First-principles data

## α-cristobalite SiO2(101) with 4.9 single silanols per nm², reaction O-Zr(NEtMe)3* + O3 → O-Zr(NEtMe)2(NMeCHMe-OOOH)* (oxidant's insertion; following O-H* + Zr(NEtMe)4 → O-Zr(NEtMe)3* + HNEtMe; the grafted Zr is bonded to one O and one OH of the surface), 1.63 nm² cell
RPBE//r2SCAN+rVV10 results
remark: not checked against measurements; an electron probably moves on adsorption; its electronic state is in doubt; the surface has already gained unpaired spins
adsorption energy before reaction (negative if bound): -0.67 eV